We ran DFT (PBEsol) on a W atom occupying a Sc lattice site (12-fold site) in Sc5Pd4Si6 (No. 12) (substitution level 1/10) and found that its substitution energy is 2.75 eV.
We ran rVV10 on a Se atom occupying an In lattice site in Bi2Te3-type In2Te3 (No. 166) (substitution level 1/14) and found that its DOS near E_F (about ±0.4 eV) is 0.400 states/eV per atom.
When neutral interstitial Y in Y2PdAg (No. 123) (32-site supercell, all Δμ = 0 relative to the elemental phases) is calculated with SevenNet-0 (machine-learned potential), the defect formation energy is 2.66 eV.
We ran DFT (PBEsol) on the (100) surface of K2PdS2 (No. 55) (slab thickness = 10.2 Å) (remark: doubtful: the gap is so narrow that the bands may be crossed or inverted) and found that its computed E_g is 0.12 eV.
We ran SCAN+rVV10 on Ti4MoSi3 (No. 65) and found that its DOS near E_F (about ±0.4 eV) is 0.727 states/eV per atom.
We ran r2SCAN meta-GGA on a neutral vacancy on the Ca sublattice in Ba3CaGa3 (No. 194) (42-atom host supercell) and found that its average outward breathing displacement of the defect's nearest neighbours is 0.013 Å and its greatest distance moved by any host atom is 0.510 Å.
We ran WC on neutral interstitial Cd in Cd7Se6Te (No. 160) (42-site supercell, all Δμ = 0 relative to the elemental phases) (remark: doubtful: it includes the strain energy of another functional's geometry) and found that its defect formation energy is 1.74 eV.
When a nanosheet of Po3Bi2 (No. 166) (3-layer stack) is calculated with r²SCAN+D3(BJ), the average nearest-neighbor distance ⟨d_NN⟩ is 3.181 Å, the thickness t measured between outermost atomic centres is 28.76 Å and the mean interlayer distance is 10.51 Å.
When an Al atom occupying a Fe lattice site (12-fold site) in Fe2Ge (No. 189) (substitution level 1/18) is calculated with PBEsol+DMFT, the largest lasting magnetic moment of any d shell in the paramagnetic regime is 1.985 Bohr magnetons and the largest instantaneous d-shell magnetic moment is 2.406 Bohr magnetons.
When a W atom occupying a Mo lattice site (next to 4 S and 2 Te) in a sheet of ordered MoS1.5Te0.5 (substitution level 1/12) is calculated with HSE06 hybrid DFT (remark: doubtful), the electron affinity χ is 4.53 eV.
We ran DFT (PBEsol) on the (010) surface of W2NiB2 (No. 71) (slab thickness = 6.8 Å) and found that its surface energy is 3.48 J m-2.
We ran r2SCAN meta-GGA on a neutral vacancy on the Zr sublattice (next to 2 Y and 10 Zr) in YZr11 (No. 191) (36-atom host supercell) and found that its average outward breathing displacement of the defect's nearest neighbours is -0.001 Å and its greatest distance moved by any host atom is 0.086 Å.
When the (100) surface of KMnSb (No. 129) (slab thickness = 9.1 Å) is calculated with r2SCAN meta-GGA (remark: not the ground state), the magnetic moment is 1.55 μB/atom.
We ran r²SCAN+D3(BJ) on the (010) surface of Bi3AsS3 (P21/m) (4.1 Å film) and found that its electron affinity χ is 4.09 eV.
We ran PBEsol+D3(BJ) on LiCu2Si (No. 225) and found that its DOS near E_F (about ±0.2 eV) is 0.222 states/eV per atom and its ⟨v_F⟩ is 10.75 10⁵ m/s.
When a neutral Ni antisite on the Ir site in IrNi5 (No. 189) (36-atom host supercell) is calculated with BEEF-vdW, the DOS near E_F (about ±0.4 eV) is 1.500 states/eV per atom, the spin polarization near the Fermi level is -55.19 % and the max. atomic spin moment m_s is 0.831 Bohr magnetons.
When the (100) surface of NiAuSn2 (No. 59) (slab thickness = 7.7 Å) is calculated with SCAN+rVV10, the DOS near E_F (about ±0.2 eV) is 0.516 states/eV per atom.
We ran r2SCAN meta-GGA on the (100) surface of ordered PbS0.75Se0.25 (No. 59) (slab thickness = 6.3 Å) and found that its average nearest-neighbor distance ⟨d_NN⟩ is 2.882 Å, its film thickness (nucleus to nucleus) is 4.225 Å and its minimum atomic pair distance r_min is 2.816 Å.
We ran HSE06 hybrid DFT on a Cd atom occupying an Ag lattice site in Mg13Ag2 (No. 2) (substitution level 1/6) and found that its DOS near E_F (about ±0.4 eV) is 0.311 states/eV per atom.
When the (10-10) surface of La4AsTe3 (R-3m) (3.8 Å film) is calculated with DFT (PBEsol), the E_vac − E_F is 3.13 eV.
When the (11-20) surface of Y3PS2 (No. 164) (slab thickness = 7.8 Å) is calculated with DFT (PBEsol), the E_vac − E_F is 3.10 eV.
When Ni7Ge2Si (No. 139) is calculated with HSE06 hybrid DFT, the computed E_g is 0.00 eV.
When a slab cut parallel to the (110) plane of Co2Pt2NiAl (~8 Å thick, outermost Al replaced by B) is calculated with HSE06 hybrid DFT, the magnetic moment is 0.91 μB/atom.
We ran DFT (PBEsol) on the (100) surface of CaRuRhAs2 (No. 119) (slab thickness = 8.2 Å) and found that its DOS near E_F (about ±0.2 eV) is 0.629 states/eV per atom.
When NaCrF6 (No. 225) is calculated with PBEsol+DMFT, the largest lasting magnetic moment of any d shell in the paramagnetic regime is 0.983 Bohr magnetons and the largest instantaneous d-shell magnetic moment is 1.651 Bohr magnetons.
We ran DFT (PBEsol) on a Cl atom occupying a Se lattice site (next to 4 Cd) in Cd2HgSe3 (No. 119) (substitution level 1/15) and found that its substitution energy is 0.04 eV.
We ran rev-vdW-DF2 on a neutral vacancy on the In sublattice (next to 1 Ga and 3 Te) in InGaSeTe (No. 160) (32-atom host supercell) (remark: doubtful: the moment doesn't fit the electron count, so bands are partly filled on this k-mesh) and found that its total spin magnetic moment of the cell is 0.630 Bohr magnetons and its max. atomic spin moment m_s is 0.106 Bohr magnetons.
When an In atom occupying a Ti lattice site in Ti2MnSe6 (No. 12) (substitution level 1/6) is calculated with rVV10, the DOS near E_F (about ±0.4 eV) is 0.380 states/eV per atom, the spin polarization near the Fermi level is 4.49 %, the total spin magnetic moment of the cell is 8.774 Bohr magnetons and the max. atomic spin moment m_s is 2.948 Bohr magnetons.
We ran HSE06 hybrid DFT on the (100) surface of YSc2N3 (No. 63) (slab thickness = 5.7 Å) and found that its IP is 4.15 eV.
Measurements on undoped In0.5Ga0.5P (alloy, F-43m) find a band gap of 1.9 eV (298 K, direct, disordered, lattice-matched to GaAs, spectroscopic ellipsometry). When a neutral vacancy on the P sublattice (site 4 of 4) in ordered In0.5Ga0.5P (No. 115) (32-atom host supercell) is calculated with DFT (PBEsol) (remark: doubtful: the cell, or its vacuum, may be too small for this result), the computed widest band gap in the vicinity of the Fermi level is 0.242 eV and the computed electronic gap between occupied and empty levels is 0.000 eV.
When a slab cut parallel to the (11-20) plane of BaPdAs (~9 Å thick, outermost Pd replaced by Co) is calculated with r2SCAN meta-GGA, the magnetic moment is 0.38 μB/atom.
When a Si atom occupying a Ge lattice site in NpRh2Ge2 (No. 139) (25% Si doping) is calculated with DFT (PBEsol), the DOS near E_F (about ±0.4 eV) is 1.650 states/eV per atom, the spin polarization near the Fermi level is 69.46 %, the total spin magnetic moment of the cell is 8.165 Bohr magnetons and the max. atomic spin moment m_s is 3.570 Bohr magnetons.